DFT results

Task: estimate the r2SCAN, against HSE06's band edges result for a Nb substitutional on W (NbW) in RbLaW₂O₈ (C2/m).
Answer: ionisation energy of the defect's deepest level with respect to the closer band edge 1.23 eV, acceptor ionization energy 1.23 eV, defect capture barrier Eb (classical) 1.64 eV and photon energy at the acceptor emission maximum 2.78 eV

Q: What does r2SCAN+rVV10, against HSE06's band edges give for substitutional N (NC) in rhombohedral C60 polymer (C) (R3̄m)?
A: The ionisation energy of the defect's deepest level with respect to the closer band edge is 0.33 eV and the dopant donor level below the CBM is 0.98 eV.

Task: estimate the r2SCAN, against HSE06's band edges result for a Cu substitutional on Al (CuAl) in Al₂CO (R3̄m).
Answer: ionisation energy of the defect's deepest level with respect to the closer band edge 0.79 eV

Task: estimate the r2SCAN, against HSE06's band edges result for Ga at an interstitial site (Gaᵢ) in In₄GeS₄ (Pa3̄).
Answer: ionisation energy of the defect's deepest level with respect to the closer band edge 0.97 eV

Q: What does r2SCAN, against HSE06's band edges give for Zn at an interstitial site (Znᵢ) in Ga₃AlO₆ (P1̄)?
A: The ionisation energy of the defect's deepest level with respect to the closer band edge is 0.99 eV.

Task: estimate the a hydrogen-like model (on r2SCAN+rVV10's band mass) result for interstitial Cd in RbNa2Bi (Pmmn) (remark: a hydrogen-like estimate).
Answer: ionisation energy of the defect's deepest level with respect to the closer band edge 0.04 eV

Q: What does r2SCAN, against HSE06's band edges give for N at an interstitial site (Nᵢ) in Cu₂SiTe₂Se (Cmc2₁)?
A: The ionisation energy of the defect's deepest level with respect to the closer band edge is 0.29 eV.

Task: estimate the r2SCAN, against HSE06's band edges result for Si at an interstitial site (Siᵢ) in orthorhombic CaTiO₃.
Answer: ionisation energy of the defect's deepest level with respect to the closer band edge 0.15 eV

Q: What does r2SCAN, against HSE06's band edges give for a Rb substitutional on La (RbLa) in La₃YO₆ (R3̄)?
A: The ionisation energy of the defect's deepest level with respect to the closer band edge is 1.29 eV.

Task: estimate the r2SCAN+rVV10, against HSE06's band edges result for H at an interstitial site (Hᵢ) in Nd₃S₂I₅ (Pnma) (remark: 4f levels left out).
Answer: ionisation energy of the defect's deepest level with respect to the closer band edge 0.97 eV, defect donor level below the conduction band edge 0.97 eV, acceptor ionization energy 1.73 eV and defect formation energy of interstitial hydrogen in the +1 charge state for EF at the top of the valence band 0.25 eV

Q: What does r2SCAN, against HSE06's band edges give for B at an interstitial site (Bᵢ) in Cu₂Nb₈O₂₁ (C2/m)?
A: The ionisation energy of the defect's deepest level with respect to the closer band edge is 0.52 eV.

Task: estimate the r2SCAN+rVV10, against HSE06's band edges result for H at an interstitial site (Hᵢ) in YPtSb (F4̄3m).
Answer: ionisation energy of the defect's deepest level with respect to the closer band edge 0.15 eV, defect donor level below the conduction band edge 0.71 eV, acceptor ionization energy 0.15 eV and defect formation energy of interstitial hydrogen in the +1 charge state for EF at the top of the valence band 1.60 eV

Q: What does r2SCAN+rVV10, against HSE06's band edges give for a Sb substitutional on Te (SbTe) in MgZnTe₂ (P4̄m2)?
A: The ionisation energy of the defect's deepest level with respect to the closer band edge is 0.89 eV, the defect donor level below the conduction band edge is 2.44 eV and the EA − EV of the dopant is 0.89 eV.

Q: What does r2SCAN+rVV10, against HSE06's band edges give for an As substitutional on Se (AsSe) in CsOsRe₂Se₄Cl₃ (Cc)?
A: The ionisation energy of the defect's deepest level with respect to the closer band edge is 1.18 eV, the defect donor level below the conduction band edge is 2.08 eV, the acceptor ionization energy is 1.18 eV, the defect capture barrier Eb (classical) is 0.76 eV and the photon energy at the acceptor emission maximum is 1.09 eV.

Q: What does r2SCAN, against HSE06's band edges give for Cu on Ga's site in Ga4As3P (P-43m)?
A: The ionisation energy of the defect's deepest level with respect to the closer band edge is 0.66 eV.

Task: estimate the r2SCAN, against HSE06's band edges result for Mg at an interstitial site (Mgᵢ) in Sr₂Hf₃O₈ (C2/m).
Answer: ionisation energy of the defect's deepest level with respect to the closer band edge 0.81 eV

Q: What does r2SCAN+rVV10, against HSE06's band edges give for H at an interstitial site (Hᵢ) in half-Heusler ZrRhSb?
A: The ionisation energy of the defect's deepest level with respect to the closer band edge is 0.59 eV, the defect donor level below the conduction band edge is 0.59 eV, the acceptor ionization energy is 0.96 eV and the defect formation energy of interstitial hydrogen in the +1 charge state for EF at the top of the valence band is 0.90 eV.

Task: estimate the a hydrogen-like model (on r2SCAN+rVV10's band mass) result for a N substitutional on O (NO) in Ba₃SiO (Pnma) (remark: a hydrogen-like estimate).
Answer: ionisation energy of the defect's deepest level with respect to the closer band edge 0.01 eV and nitrogen acceptor ionization energy 0.01 eV

Q: What does r2SCAN, against HSE06's band edges give for a Mg interstitial (Mgᵢ) in MgGaAlO₄ (P4₁22)?
A: The ionisation energy of the defect's deepest level with respect to the closer band edge is 1.64 eV.

Task: estimate the r2SCAN+rVV10, against HSE06's band edges result for H at an interstitial site (Hᵢ) in K₂PtC₂ (P3̄m1).
Answer: ionisation energy of the defect's deepest level with respect to the closer band edge 0.43 eV, defect donor level below the conduction band edge 1.22 eV, acceptor ionization energy 1.56 eV and defect formation energy of interstitial hydrogen in the +1 charge state for EF at the top of the valence band 0.92 eV

Task: estimate the r2SCAN+rVV10, against HSE06's band edges result for a S substitutional on Cl (SCl) in Mg(ClO₄)₂·2H₂O (C2/m).
Answer: ionisation energy of the defect's deepest level with respect to the closer band edge 1.82 eV, acceptor ionization energy 1.82 eV, defect capture barrier Eb (classical) 2.01 eV and photon energy at the acceptor emission maximum 4.01 eV

Task: estimate the a hydrogen-like model (on r2SCAN+rVV10's band mass) result for H at an interstitial site (Hᵢ) in CaBiSe₂F (P4/nmm) (remark: a hydrogen-like estimate).
Answer: ionisation energy of the defect's deepest level with respect to the closer band edge 0.00 eV and defect donor level below the conduction band edge 0.00 eV

Task: estimate the r2SCAN+rVV10, against HSE06's band edges result for interstitial Al in Ca2Bi10O17 (P1).
Answer: ionisation energy of the defect's deepest level with respect to the closer band edge 1.03 eV

Task: estimate the r2SCAN+rVV10, against HSE06's band edges result for a N substitutional on O (NO) in Ba₂InGaO₅ (Imma).
Answer: ionisation energy of the defect's deepest level with respect to the closer band edge 1.26 eV, acceptor ionization energy 1.26 eV, defect capture barrier Eb (classical) 0.22 eV and photon energy at the acceptor emission maximum 0.86 eV

Q: What does r2SCAN+rVV10, against HSE06's band edges give for a Sb substitutional on Te (SbTe) in Te₂SeO₇ (Pmn2₁)?
A: The ionisation energy of the defect's deepest level with respect to the closer band edge is 1.79 eV, the defect donor level below the conduction band edge is 2.76 eV, the acceptor ionization energy is 1.79 eV, the defect capture barrier Eb (classical) is 0.79 eV and the photon energy at the acceptor emission maximum is 1.88 eV.

Q: What does r2SCAN, against HSE06's band edges give for a Mg substitutional on Sn (MgSn) in Ti₂Sn₃O₁₀ (Cmm2)?
A: The ionisation energy of the defect's deepest level with respect to the closer band edge is 0.55 eV.

Task: estimate the r2SCAN+rVV10, against HSE06's band edges result for Al at an interstitial site (Alᵢ) in trigonal GeSb₄Te₇.
Answer: ionisation energy of the defect's deepest level with respect to the closer band edge 0.02 eV

Q: What does r2SCAN, against HSE06's band edges give for Al at an interstitial site (Alᵢ) in Sr₅Ga₆O₁₄ (P2₁/c)?
A: The ionisation energy of the defect's deepest level with respect to the closer band edge is 1.84 eV.

Q: What does a hydrogen-like model (on r2SCAN+rVV10's band mass) give for a Zn substitutional on Ga (ZnGa) in Ag₂Ga₂Te₃S (C2) (remark: a hydrogen-like estimate)?
A: The ionisation energy of the defect's deepest level with respect to the closer band edge is 0.03 eV and the EA − EV of the dopant is 0.03 eV.

Task: estimate the r2SCAN+rVV10, against HSE06's band edges result for Sb on Te's site in Te3SeO8 (P-1).
Answer: ionisation energy of the defect's deepest level with respect to the closer band edge 1.81 eV, defect donor level below the conduction band edge 2.16 eV and EA − EV of the dopant 1.81 eV

Task: estimate the r2SCAN, against HSE06's band edges result for C at an interstitial site (Cᵢ) in In₃GaO₆ (Ia3̄).
Answer: ionisation energy of the defect's deepest level with respect to the closer band edge 0.81 eV

Q: What does r2SCAN+rVV10, against HSE06's band edges give for H at an interstitial site (Hᵢ) in K₃DyAs₂S₈ (C2/c) (remark: 4f levels left out)?
A: The ionisation energy of the defect's deepest level with respect to the closer band edge is 1.15 eV, the defect donor level below the conduction band edge is 1.15 eV, the acceptor ionization energy is 1.62 eV and the defect formation energy of interstitial hydrogen in the +1 charge state for EF at the top of the valence band is -0.27 eV.